{"compound": "IrGaYO6", "space_group": "P-31c", "method": "r²SCAN and HSE06", "strongest infrared line [cm-1]": 479, "strongest infrared line's intensity [km/mol]": 3284, "total infrared intensity [km/mol]": 10387, "highest polar longitudinal frequency [cm-1]": 734}
{"compound": "SnFeBi2O6", "space_group": "P21/c", "method": "r²SCAN+U and HSE06", "strongest infrared line [cm-1]": 369, "strongest infrared line's intensity [km/mol]": 1228, "total infrared intensity [km/mol]": 9824, "highest polar longitudinal frequency [cm-1]": 616}
{"compound": "Ga2MgGeO6", "space_group": "C2/c", "method": "r²SCAN", "strongest infrared line [cm-1]": 289, "strongest infrared line's intensity [km/mol]": 754, "total infrared intensity [km/mol]": 5821, "highest polar longitudinal frequency [cm-1]": 870}
{"compound": "K3YB2O6", "space_group": "Pnnm", "method": "r²SCAN", "strongest infrared line [cm-1]": 1203, "strongest infrared line's intensity [km/mol]": 3152, "total infrared intensity [km/mol]": 9511, "highest polar longitudinal frequency [cm-1]": 1338}